Relaxed structures from a DFT study of these cases:
- a regular As-As bond with added 2 F near the interface of Al2O3 on As-terminated In0.5Ga0.5As(001)
- a regular As-As bond near the interface of Al2O3 on As-terminated In0.5Ga0.5As(001)

They can include metastable forms and reference structures, such as a clean host or a free molecule. Learned potentials proposed many of the starting structures, and made any amorphous part.

A periodic cell (Al58As56F2Ga24H4In24O81), relaxed in r2SCAN:
249
Lattice="11.849 0 0 0 11.7451 0 -0.5169 -0.4714 31.2563" pbc="T T T"
As 7.975 2.187 0.221
As 4.076 4.742 0.195
As 7.894 7.26 0.187
H 5.144 5.805 0.342
As 0.921 0.857 0.35
As 10.631 4.892 0.393
As 0.638 6.564 0.4
As 3.428 9.352 0.639
As 10.832 11.065 0.751
In 5.798 8.653 1.482
In 5.747 3.042 1.635
In 11.788 8.751 1.745
Ga 2.696 11.422 1.739
Ga 8.759 0.328 1.817
In 11.7 2.934 1.753
Ga 2.602 5.819 1.855
Ga 9.011 5.897 1.944
As 4.143 1.379 2.98
As 7.432 10.235 2.961
As 7.388 4.44 3.187
As 4.195 7.246 3.194
As 1.474 4.239 3.328
As 10.115 1.606 3.385
As 10.171 7.457 3.38
As 1.423 10.143 3.406
In 5.791 -0.063 4.491
Ga 2.896 2.792 4.681
In 5.738 5.803 4.72
In 11.731 5.819 4.728
Ga 2.897 8.706 4.735
Ga 8.692 8.865 4.696
In 11.656 -0.049 4.756
Ga 8.68 2.999 4.768
As 7.326 1.395 6.093
As 7.341 7.338 6.131
As 4.247 10.254 6.111
As 1.485 1.392 6.16
As 4.203 4.267 6.177
As 10.081 4.421 6.209
As 1.493 7.265 6.185
As 10.057 10.241 6.208
Ga 2.846 -0.083 7.616
Ga 8.693 -0.029 7.618
In 11.708 2.884 7.607
Ga 2.817 5.758 7.614
Ga 8.703 5.888 7.637
In 11.696 8.73 7.633
In 5.775 8.78 7.65
In 5.784 2.82 7.665
As 4.18 1.365 9.13
As 10.093 1.407 9.052
As 1.444 4.337 9.094
As 7.36 4.365 9.082
As 4.173 7.242 9.053
As 10.076 7.298 9.124
As 1.464 10.203 9.079
As 7.372 10.247 9.113
In -0.16 -0.069 10.534
Ga 8.747 2.886 10.514
Ga 2.801 8.675 10.531
In 5.787 -0.078 10.633
Ga 2.803 2.86 10.552
In 5.726 5.792 10.578
In 11.645 5.764 10.565
Ga 8.723 8.783 10.594
As 1.406 1.433 11.997
As 7.401 1.469 12.023
As 1.395 7.23 11.998
As 7.33 7.277 12.012
As 4.204 10.093 11.992
As 4.152 4.295 12.062
As 10.095 4.258 12.051
As 10.119 10.233 12.051
Ga 2.81 -0.119 13.301
Ga 8.673 5.754 13.413
Ga 8.788 0.035 13.49
Ga 2.689 5.721 13.481
In -0.164 8.699 13.515
In -0.155 2.831 13.61
In 5.816 2.887 13.566
In 5.77 8.68 13.606
As 4.157 1.279 14.781
As 1.451 10.29 14.82
As 4.023 7.154 14.931
As 9.993 7.178 14.874
As 7.437 10.313 14.886
As 1.405 4.291 15.134
As 7.337 4.459 15.062
As 10.142 1.381 15.154
Ga 8.802 8.817 16.316
Ga 2.865 8.89 16.277
In 5.643 -0.168 16.369
Ga 2.799 2.557 16.401
Ga 8.71 2.964 16.481
In 11.536 5.809 16.493
In -0.075 -0.202 16.618
In 5.519 5.745 16.578
As 0.775 7.999 17.497
As 6.603 7.988 17.499
H 8.431 0.355 17.733
As 4.573 3.537 17.742
As 2.136 0.613 17.777
As 7.323 1.392 17.766
As 10.663 9.492 17.929
As 4.695 9.625 17.859
As 9.993 4.504 18.232
H 1.106 7.718 18.949
Al 3.006 3.909 19.44
O 9.587 -0.275 19.727
O 1.403 4.622 19.739
Al -0.173 3.712 19.846
O 6.869 5.865 19.802
Al 6.914 7.814 19.897
O -0.019 1.924 19.956
Al 8.623 5.678 19.971
Al 1.562 1.029 20.085
Al 7.444 1.727 20.204
O 6.932 9.584 20.18
O 4.497 0.326 20.321
O 8.768 7.454 20.378
Al 10.39 1.008 20.499
O 9.122 2.297 20.518
Al 8.316 10.642 20.514
O 3.813 5.12 20.562
Al 5.609 10.788 20.597
O 2.736 2.459 20.652
O 6.069 2.767 20.723
Al 4.48 1.925 20.809
O 7.105 0.14 20.932
Al 5.467 5.712 20.862
Al 2.124 5.793 21.041
O 5.444 7.482 21.06
O 1.121 -0.156 21.273
O 2.63 7.476 21.389
O 11.116 3.855 21.554
O 8.723 4.926 21.599
O 0.383 6.353 21.578
Al 9.828 8.212 21.648
O -0.323 8.855 21.821
O 9.108 9.833 21.871
Al 9.334 3.291 22.006
Al 4.137 8.284 21.991
O 4.732 10.002 21.996
O 10.482 0.673 22.269
O 6.225 5.105 22.393
Al 1.071 7.823 22.359
Al 0.621 10.372 22.372
O 4.393 2.635 22.521
Al 6.164 3.311 22.48
O 1.957 4.705 22.498
O 7.783 2.534 22.645
Al 0.159 4.952 22.605
Al 2.675 3.144 22.787
Al 7.906 5.854 22.927
O 9.254 7.136 22.974
O 1.925 9.366 22.996
Al 9.703 10.793 23.23
O 1.198 2.348 23.338
Al 11.38 1.726 23.384
Al 4.803 10.952 23.557
O 5.89 0.734 23.739
O 10.106 2.941 23.654
O 4.096 7.677 23.694
O 11.376 10.661 23.822
O 8.467 0.01 24.013
Al 7.472 1.468 24.027
O 3.536 0.492 24.101
O 1.223 7.267 24.06
O 7.068 7.009 24.229
O 6.112 3.136 24.337
O 11.422 5.135 24.292
Al 4.63 1.914 24.436
O 8.308 4.808 24.39
O 6.139 9.992 24.356
Al 2.581 8.546 24.52
O 9.008 9.417 24.52
O 3.198 3.238 24.62
Al 8.771 7.697 24.606
Al 5.372 7.14 24.779
O 3.777 9.938 24.807
Al 9.955 4.226 24.882
Al 7.7 10.456 24.987
O -0.079 1.261 25.054
Al 1.454 2.29 25.233
Al 6.687 4.603 25.166
O 5.102 5.436 25.277
Al 0.817 6.032 25.272
Al -0.212 11.286 25.478
Al 3.008 -0.339 25.632
O 7.882 1.631 25.824
Al 3.591 4.551 25.788
O 1.389 10.667 25.834
O 2.463 5.829 25.894
O 9.54 6.945 25.935
Al 5.3 9.826 25.969
O 0.908 3.608 26.223
O 2.432 1.238 26.294
O 4.924 1.939 26.27
O 5.323 8.067 26.299
O 2.285 8.367 26.275
O 9.856 3.378 26.418
O 10.237 -0.08 26.532
Al 9.523 1.564 26.63
O 7.04 10.292 26.604
Al 6.545 2.312 26.771
O 6.802 4.071 26.817
O 0.315 6.634 26.876
O 11.215 9.234 26.861
O 4.351 11.05 26.884
Al 10.646 7.556 27.12
Al 1.153 9.494 27.228
O 3.39 3.78 27.421
Al 2.167 6.925 27.419
Al 3.484 1.974 27.518
Al 1.086 3.61 27.956
Al 5.199 7.579 28.025
Al 10.575 10.546 28.081
Al 9.687 3.702 28.23
O 3.836 6.46 28.199
O 0.453 11.082 28.226
Al 7.593 10.054 28.282
O 9.359 1.945 28.388
O 6.858 1.96 28.434
O 6.575 6.538 28.4
O 8.25 8.485 28.373
Al 6.728 4.796 28.486
O 1.774 2.062 28.643
O 1.739 8.381 28.594
O 11.337 4.103 28.658
O 8.482 4.906 28.707
O 1.676 5.259 28.666
O 10.313 6.749 28.694
Al 4.682 11.149 28.654
O 8.947 11.149 28.677
O 4.627 9.089 28.784
O 4.382 1.268 28.906
Al 3.579 4.831 28.927
Al 8.452 6.852 28.935
O 5.288 3.964 29.11
O 6.431 11.129 29.085
Al 1.466 0.363 29.219
Al 8.024 0.837 29.21
Al -0.09 5.769 29.205
O 2.904 10.985 29.22
F 10.731 9.347 29.302
Al 2.983 9.208 29.56
Al 5.61 2.274 29.67
H 9.857 10.279 30.627
F 6.7 5.212 30.731

A periodic cell (Al58As56F2Ga24H4In24O81), relaxed in r2SCAN:
249
Lattice="11.849 0 0 0 11.7451 0 -0.5169 -0.4714 31.2563" pbc="T T T"
As 4.252 4.628 0.091
H 5.353 5.665 0.245
As 8.25 1.934 0.344
As 8.046 7.377 0.253
As 1.102 0.795 0.422
As 10.744 4.761 0.397
As 0.772 6.419 0.47
As 3.562 9.308 0.598
As 11.118 10.883 0.589
F 9.161 8.754 0.672
In 5.906 8.627 1.512
In 6.008 2.738 1.574
Ga 8.952 0.061 1.752
In 11.771 2.807 1.793
In 0.063 8.605 1.793
Ga 2.848 11.32 1.786
Ga 2.775 5.651 1.865
Ga 9.056 5.759 1.887
As 4.278 1.279 2.998
As 7.55 10.129 3.023
As 7.485 4.285 3.158
As 4.321 7.141 3.169
As 1.59 4.112 3.328
As 10.252 1.377 3.376
As 10.245 7.303 3.361
As 1.547 10.03 3.426
In 5.911 11.577 4.522
Ga 3.012 2.686 4.692
Ga 8.799 2.829 4.715
In -0.022 5.701 4.711
In 5.856 5.676 4.688
Ga 3.004 8.578 4.738
Ga 8.795 8.723 4.7
In -0.051 11.563 4.809
As 7.428 1.3 6.11
As 7.432 7.212 6.132
As 4.346 10.141 6.115
As 1.606 1.291 6.184
As 4.305 4.181 6.176
As 10.177 4.28 6.174
As 1.577 7.155 6.181
As 10.15 10.117 6.218
In -0.05 2.777 7.605
Ga 2.902 5.661 7.613
Ga 8.798 5.76 7.615
In -0.062 8.619 7.642
In 5.87 8.665 7.648
Ga 2.949 11.554 7.63
Ga 8.788 11.609 7.62
In 5.876 2.729 7.667
As 4.266 1.277 9.137
As 10.172 1.316 9.057
As 1.519 4.248 9.093
As 7.442 4.277 9.088
As 4.244 7.156 9.057
As 10.151 7.189 9.118
As 1.542 10.11 9.086
As 7.448 10.153 9.113
In -0.086 -0.157 10.535
Ga 2.873 2.774 10.55
Ga 8.82 2.799 10.517
Ga 2.874 8.592 10.539
In -0.13 5.673 10.568
In 5.798 5.707 10.575
Ga 8.796 8.69 10.584
In 5.865 11.577 10.636
As 1.462 1.364 11.999
As 7.46 1.398 12.028
As 1.454 7.156 12.004
As 7.386 7.207 12.011
As 4.263 10.025 12.003
As 10.173 10.16 12.047
As 4.207 4.223 12.06
As 10.152 4.185 12.06
Ga 2.861 -0.181 13.305
Ga 8.724 5.691 13.413
Ga 8.843 -0.031 13.491
Ga 2.743 5.648 13.484
In -0.111 8.633 13.51
In -0.105 2.76 13.617
In 5.863 2.82 13.564
In 5.825 8.61 13.609
As 4.189 1.234 14.79
As 1.484 10.241 14.818
As 4.066 7.092 14.934
As 10.03 7.132 14.871
As 7.48 10.261 14.888
As 1.439 4.235 15.143
As 7.365 4.41 15.06
As 10.175 1.331 15.168
Ga 2.899 8.839 16.259
Ga 8.841 8.771 16.321
In 5.676 -0.22 16.359
Ga 2.821 2.505 16.412
Ga 8.728 2.926 16.482
In 11.563 5.767 16.493
In 5.563 5.705 16.596
In -0.043 11.493 16.623
As 0.807 7.955 17.499
As 6.623 7.972 17.507
H 8.436 0.333 17.76
As 2.148 0.58 17.807
As 7.326 1.366 17.766
As 4.568 3.508 17.778
As 4.695 9.594 17.845
As 10.695 9.446 17.939
As 9.961 4.522 18.232
H 1.145 7.678 18.951
Al 2.973 3.964 19.423
O 9.569 -0.27 19.732
O 1.366 4.664 19.718
Al -0.204 3.739 19.835
O 6.836 5.91 19.819
Al 6.882 7.858 19.912
O -0.046 1.948 19.954
Al 8.592 5.724 19.973
Al 1.536 1.053 20.091
Al 7.417 1.753 20.199
O 6.891 9.628 20.203
O 4.485 0.366 20.331
O 8.735 7.497 20.402
Al 10.357 1.032 20.489
O 9.091 2.323 20.513
O 3.773 5.186 20.538
Al 8.289 10.674 20.53
O 2.702 2.516 20.657
O 6.06 2.814 20.706
Al 5.591 10.839 20.661
Al 4.464 1.984 20.759
Al 5.429 5.763 20.866
O 7.092 0.179 20.966
Al 2.079 5.868 21.009
O 5.41 7.531 21.08
O 1.105 -0.119 21.297
O 2.594 7.54 21.409
O 11.085 3.888 21.541
O 0.334 6.421 21.539
O 8.688 4.972 21.603
Al 9.794 8.254 21.673
O -0.362 8.905 21.854
O 9.069 9.874 21.899
Al 9.281 3.33 21.992
Al 4.106 8.326 22.021
O 4.689 10.049 22.043
O 10.456 0.706 22.262
O 6.184 5.15 22.394
Al 1.03 7.859 22.387
Al 0.583 10.412 22.387
O 4.37 2.682 22.491
Al 6.132 3.354 22.467
O 1.916 4.781 22.459
O 7.74 2.56 22.644
Al 0.112 5.024 22.57
Al 2.652 3.214 22.679
Al 7.865 5.908 22.932
O 9.221 7.185 23.003
O 1.863 9.403 23.056
O 1.184 2.427 23.246
Al 11.367 1.826 23.298
Al 9.655 10.843 23.255
O 10.055 2.978 23.622
Al 4.726 10.995 23.612
O 4.06 7.727 23.728
O 5.814 0.773 23.759
O 11.341 10.724 23.846
O 8.408 0.054 24.038
Al 7.392 1.508 24.035
O 3.467 0.541 24.131
O 1.194 7.247 24.062
O 11.332 5.205 24.233
O 7.027 7.068 24.226
O 6.076 3.17 24.322
Al 4.567 1.981 24.435
O 8.27 4.857 24.38
O 6.061 10.052 24.421
O 8.966 9.471 24.547
O 3.148 3.328 24.566
Al 8.725 7.745 24.635
Al 2.52 8.55 24.558
Al 9.915 4.259 24.843
Al 5.341 7.172 24.803
O 3.685 9.987 24.884
O -0.07 1.408 24.976
Al 7.639 10.491 25.018
Al 1.454 2.438 25.143
Al 6.668 4.614 25.178
O 5.089 5.46 25.309
Al 0.782 5.969 25.283
Al -0.2 -0.259 25.406
Al 2.94 -0.257 25.683
Al 3.539 4.62 25.77
O 7.764 1.627 25.855
O 2.465 5.95 25.891
O 9.439 7.032 26.014
Al 5.235 9.866 26.04
O 1.277 10.808 26.01
O 0.83 3.812 26.068
O 2.365 1.366 26.26
O 4.832 2.104 26.287
O 5.285 8.093 26.319
O 2.129 8.48 26.301
O 9.815 3.405 26.375
O 10.245 0.056 26.477
Al 9.404 1.652 26.608
O 7.023 10.262 26.653
Al 6.464 2.365 26.833
O 6.885 4.084 26.807
O 0.25 6.697 26.822
O 4.347 11.196 26.891
Al 10.583 7.538 27.203
O 11.067 9.259 27.232
Al 1.047 9.572 27.342
O 3.077 3.844 27.373
Al 2.073 7.026 27.421
Al 3.39 2.067 27.544
Al 1.097 3.717 27.838
Al 10.491 10.804 27.973
Al 5.179 7.602 28.051
Al 9.664 3.742 28.198
O 3.738 6.593 28.19
Al 7.554 10.052 28.339
O 9.258 1.988 28.356
O 6.747 2.037 28.509
Al 6.739 4.783 28.502
O 6.526 6.543 28.495
O 0.307 11.117 28.454
O 1.675 2.109 28.603
O 11.326 4.136 28.576
O 8.528 5.019 28.611
O 8.254 8.516 28.559
Al 4.67 -0.402 28.666
O 5.069 4.147 28.71
O 1.598 5.383 28.659
O 1.701 8.484 28.651
O 4.655 9.171 28.732
O 8.927 11.164 28.689
O 10.351 6.839 28.837
Al 3.466 4.957 28.852
O 4.336 1.436 28.95
Al 8.407 6.845 29.034
O 6.43 11.231 29.074
Al 7.891 0.852 29.24
O 2.888 11.069 29.179
Al 1.44 0.446 29.294
Al -0.134 5.736 29.321
Al 3.032 9.285 29.537
Al 5.5 2.667 29.671
F 6.828 3.932 30.201
H 10.325 10.063 30.404

A periodic cell (Al58As56F2Ga24H4In24O81, charge -2), relaxed in r2SCAN:
249
Lattice="11.849 0 0 0 11.7451 0 -0.5169 -0.4714 31.2563" pbc="T T T"
As 3.975 4.767 0.01
H 5.304 5.442 0.273
As 8.091 7.355 0.257
As 1.177 0.785 0.44
As 8.8 1.808 0.403
As 10.689 4.713 0.382
As 0.688 6.382 0.456
As 3.593 9.314 0.607
As 11.273 10.809 0.622
F 9.185 8.753 0.683
In 6.292 2.486 1.128
In 5.943 8.591 1.494
In 11.698 2.743 1.74
Ga 9.189 -0.028 1.841
Ga 2.732 5.72 1.821
In 0.122 8.545 1.78
Ga 2.942 11.341 1.825
Ga 9.046 5.707 1.903
As 4.431 1.311 2.91
As 7.466 4.133 3.032
As 7.615 10.098 3.026
As 4.335 7.14 3.177
As 1.597 4.082 3.261
As 10.279 7.255 3.362
As 1.599 9.998 3.425
As 10.368 1.335 3.509
In 5.943 11.569 4.474
Ga 3.083 2.666 4.584
In 5.903 5.59 4.577
Ga 8.811 2.814 4.677
In 0.019 5.64 4.684
Ga 8.828 8.673 4.689
Ga 3.056 8.57 4.752
In 0.048 11.5 4.88
As 7.46 1.269 6.102
As 4.334 4.162 6.136
As 7.448 7.142 6.094
As 4.4 10.136 6.124
As 1.702 1.289 6.179
As 10.196 4.254 6.17
As 1.604 7.123 6.168
As 10.181 10.068 6.232
In -0.012 2.743 7.557
In 5.896 2.708 7.625
Ga 2.936 5.632 7.581
Ga 8.826 5.736 7.594
In -0.03 8.574 7.634
In 5.909 8.616 7.608
Ga 3.011 11.549 7.627
Ga 8.819 11.582 7.602
As 10.205 1.297 9.046
As 4.27 7.133 9.047
As 1.545 4.218 9.077
As 7.462 4.249 9.075
As 10.172 7.163 9.125
As 1.576 10.091 9.073
As 7.474 10.115 9.099
As 4.308 1.273 9.153
Ga 2.896 2.76 10.542
Ga 8.845 2.779 10.496
In -0.102 5.641 10.547
Ga 2.9 8.574 10.519
In -0.058 11.565 10.514
In 5.823 5.682 10.554
Ga 8.821 8.671 10.575
In 5.901 11.55 10.617
As 1.479 1.347 11.996
As 7.486 1.377 12.024
As 1.473 7.135 11.996
As 7.403 7.188 12.007
As 4.282 10.014 11.997
As 10.195 10.15 12.046
As 4.225 4.215 12.063
As 10.17 4.168 12.056
Ga 2.879 -0.194 13.298
Ga 8.742 5.675 13.404
Ga 8.866 -0.042 13.487
In 5.881 2.802 13.548
Ga 2.759 5.638 13.48
In -0.092 8.616 13.492
In -0.092 2.743 13.609
In 5.842 8.598 13.594
As 4.202 1.226 14.79
As 1.495 10.228 14.814
As 4.077 7.09 14.932
As 10.044 7.123 14.867
As 7.496 10.25 14.885
As 1.447 4.223 15.145
As 7.375 4.4 15.056
As 10.184 1.328 15.178
Ga 2.91 8.834 16.257
Ga 8.855 8.762 16.318
In 5.692 -0.228 16.351
Ga 2.831 2.496 16.413
Ga 8.733 2.925 16.487
In 11.57 5.759 16.492
In 5.573 5.702 16.586
In -0.032 11.484 16.614
As 0.815 7.949 17.502
As 6.631 7.97 17.511
H 8.431 0.342 17.782
As 2.146 0.575 17.813
As 7.32 1.374 17.775
As 4.566 3.521 17.78
As 4.703 9.593 17.845
As 10.706 9.44 17.939
As 9.95 4.543 18.245
H 1.15 7.667 18.954
Al 2.967 3.97 19.425
O 9.569 -0.252 19.74
O 1.36 4.676 19.715
Al -0.214 3.759 19.839
O 6.833 5.921 19.83
O -0.06 1.968 19.948
Al 6.876 7.871 19.917
Al 8.587 5.74 20.003
Al 1.521 1.07 20.089
Al 7.399 1.769 20.21
O 6.889 9.642 20.206
O 4.483 0.379 20.341
O 8.727 7.518 20.411
Al 10.345 1.057 20.498
O 9.071 2.343 20.523
O 3.763 5.202 20.534
Al 8.286 10.692 20.534
O 2.693 2.52 20.629
O 6.043 2.824 20.72
Al 5.587 10.851 20.671
Al 4.445 1.995 20.78
Al 5.419 5.776 20.871
O 7.086 0.192 20.97
Al 2.07 5.883 21.003
O 5.397 7.546 21.074
O 1.076 -0.099 21.296
O 2.585 7.558 21.394
O 11.071 3.905 21.542
O 0.324 6.438 21.52
O 8.672 4.994 21.635
Al 9.774 8.277 21.69
O 11.468 8.923 21.845
O 9.057 9.904 21.911
Al 9.257 3.344 22.009
Al 4.096 8.338 22.024
O 4.681 10.06 22.043
O 10.439 0.743 22.269
O 6.161 5.163 22.396
Al 1.018 7.882 22.366
Al 0.556 10.433 22.393
O 4.346 2.713 22.491
Al 6.111 3.371 22.486
O 1.904 4.808 22.459
Al 0.094 5.049 22.565
O 7.721 2.58 22.667
Al 2.649 3.256 22.734
Al 7.832 5.923 22.97
O 9.205 7.207 23.013
O 1.845 9.423 23.042
Al 11.35 1.859 23.308
O 1.169 2.466 23.252
Al 9.621 10.878 23.28
O 10.038 3.01 23.631
Al 4.71 11.013 23.617
O 4.045 7.727 23.721
O 5.792 0.795 23.76
O 11.314 10.743 23.847
O 1.175 7.267 24.032
O 8.391 0.114 24.068
O 3.452 0.557 24.132
Al 7.347 1.557 24.09
O 11.303 5.231 24.22
O 7.003 7.125 24.189
O 6.06 3.174 24.335
O 8.225 4.875 24.429
O 6.049 10.084 24.421
Al 4.554 1.988 24.483
O 8.933 9.522 24.543
O 3.145 3.353 24.585
Al 8.686 7.796 24.628
Al 2.5 8.56 24.554
Al 5.329 7.17 24.801
Al 9.892 4.285 24.86
O 3.666 9.993 24.86
O -0.077 1.417 24.967
Al 7.613 10.545 25.042
Al 1.428 2.457 25.154
Al 6.651 4.568 25.273
O 5.094 5.463 25.323
Al 0.759 5.997 25.258
Al -0.223 -0.243 25.415
Al 2.922 -0.251 25.682
Al 3.527 4.652 25.804
O 2.442 5.973 25.849
O 7.685 1.626 25.93
O 9.394 7.077 25.999
Al 5.218 9.866 26.036
O 1.259 10.822 26.002
O 0.803 3.837 26.058
O 2.348 1.38 26.241
O 4.816 2.114 26.317
O 5.281 8.098 26.305
O 2.109 8.497 26.293
O 9.782 3.408 26.372
O 10.218 0.086 26.472
Al 9.348 1.664 26.635
O 6.989 10.283 26.661
O 0.207 6.744 26.758
O 6.819 4.053 26.903
O 4.323 11.184 26.87
Al 6.411 2.338 27.005
Al 10.551 7.569 27.183
O 11.044 9.29 27.21
Al 1.029 9.592 27.349
O 3.056 3.884 27.389
Al 2.034 7.028 27.414
Al 3.331 2.098 27.544
Al 1.069 3.767 27.835
Al 5.163 7.6 28.045
Al 10.465 10.825 27.973
O 3.719 6.599 28.128
Al 9.636 3.764 28.215
O 9.22 2.016 28.362
Al 7.517 10.077 28.356
O 0.282 11.142 28.443
O 6.484 6.531 28.512
O 8.196 8.525 28.538
O 1.626 2.131 28.573
O 11.3 4.166 28.569
Al 6.701 4.757 28.648
O 8.514 5.053 28.568
O 1.534 5.465 28.585
O 1.666 8.482 28.644
Al 4.626 -0.427 28.655
O 6.707 2.07 28.702
O 4.621 9.172 28.71
O 8.899 11.176 28.666
O 5.021 4.1 28.835
O 10.329 6.877 28.81
O 4.251 1.385 28.88
Al 3.44 5.018 28.923
Al 8.368 6.855 29.022
O 2.838 11.037 29.148
O 6.387 11.236 29.1
Al 1.425 0.461 29.297
Al 7.919 0.873 29.346
Al -0.171 5.774 29.319
Al 3.001 9.268 29.543
Al 5.294 2.578 29.813
F 6.899 4.218 30.332
H 10.308 10.125 30.454
